crystal	case	method	remark	E_def(surface) [eV]	deformation energy of the adsorbate [eV]	interaction energy between the distorted adsorbate and distorted surface [eV]	ΔE_c,nl on adsorption (nonlocal dispersion term) [eV]
HfCp(NMe2)3 adsorbed on fluorinated bixbyite In2O3(111), with 3.4 bridging F per nm²	adsorbed without dissociation, 0.56/nm²	r2SCAN+rVV10	a bond of the surface opens	1.41	1.97	-6.02	-1.03